Calculated properties

compound; system; method; result
gas-phase adduct of Nb(NH2)2Cl3 with NH3 preceding protonolysis to Nb(NH2)3Cl2 and HCl; spin multiplicity 1; ωB97X-D3(BJ); "distance between the Nb and Cl atoms whose bond is broken in the reaction 2.36 angstrom; niobium-chlorine bond order from Mayer analysis for the bond that the reaction breaks 1.01; distance between the H and N atoms whose bond is broken in the reaction 1.02 angstrom; hydrogen-nitrogen bond order from Mayer analysis for the bond that the reaction breaks 0.96; Nb–N separation for the bond created by the reaction 2.36 angstrom; niobium-nitrogen bond order from Mayer analysis for the bond that the reaction forms 0.42"
vapor-phase SiF2 insertion into a bond of Nb(CH3)3Cl2 producing Nb(SiClF2)(CH3)3Cl; -; ωB97X-D3(BJ); "r(Nb···Cl) in the product (cleaved bond) 3.58 angstrom; product Mayer bond order for the broken niobium–chlorine bond 0.08; r_Nb–Si (new bond, product geometry) 2.53 angstrom; Mayer bond order between the newly bonded Nb and Si atoms in the product 0.97; r_Si–Cl (new bond, product geometry) 2.06 angstrom; Mayer bond order between the newly bonded Si and Cl atoms in the product 1.12"